With r²SCAN, we obtain for a Ga atom (bonded to 4 O; to 5 O without the defect; 2.12 Å from the defect) at an O vacancy (charge 0; the missing O was bonded to 3 Ga; nearest metals Ga at 1.4 Å, Ga at 1.6 Å, Ga at 2.1 Å, Ga at 2.8 Å and Ga at 3.4 Å) in amorphous In-Ga-Zn-O (In:Ga:Zn = 1:4:1) (remark: such values missed their lab check; a learned potential made the glass) a C_Q(⁷¹Ga) of -22.4 MHz and an EFG asymmetry parameter η of 0.16. Calculations on a Ga atom (bonded to 5 O; 3.25 Å from the defect) at interstitial H (charge -1; as a hydroxyl; nearest metals Zn at 2.3 Å, Zn at 2.5 Å, Zn at 2.6 Å, In at 2.7 Å and Ga at 3.3 Å) in InGaZnO4 (amorphous) with LAK on r2SCAN geometries (remark: such values missed their lab check; a learned potential made the glass; it may ionize in a larger cell; metals trap two of the electrons, and in HSE06 such forms are almost never as stable as charge +1) yield a C_Q(⁷¹Ga) of 11.3 MHz. Calculations on a Ga atom (bonded to 4 O; 2.77 Å from the defect) at an O vacancy holding two H (charge 0; as two H on metals; the missing O was bonded to 1 In and 2 Ga; nearest metals Ga at 1.9 Å, Ga at 2.0 Å, In at 2.3 Å, In at 3.2 Å and Ga at 3.2 Å) in amorphous InGaO_x (In/Ga = 3/1) with r²SCAN (remark: such values missed their lab check; a learned potential made the glass) yield a C_Q(⁷¹Ga) of 20.6 MHz and an EFG asymmetry parameter η of 0.60. Calculations on a Ga atom (bonded to 5 O at 1.87 to 2.09 Å) in amorphous In-Ga-Zn-O (In:Ga:Zn = 2:2:1) (defect-free, melt-quenched sample 7) with HSE06 on r2SCAN geometries (remark: such values missed their lab check; a learned potential made the glass) yield a C_Q(⁷¹Ga) of -22.1 MHz.